First-principles data

Tetrakis(dimethylamido)hafnium adsorbed on a full inhibitor layer of chlorotrimethylsilane (bound by SiMe3Cl + H* → SiC3H9* + HCl; 2.5 per nm²), less one molecule per cell, on a-HfO2 (6.7 OH/nm²) (in-plane cell area 1.19 nm²) was studied in r2SCAN+rVV10 (remark: one patch of a glass that a learned potential made), where its shortest adsorbate–surface H–Hf distance (H of the adsorbate, Hf of the surface) equals 2.71 angstrom, its Hf height of the precursor above the pristine layer's top heavy atom equals -0.5 angstrom and its adsorbate net charge from Bader analysis equals 0.01 e.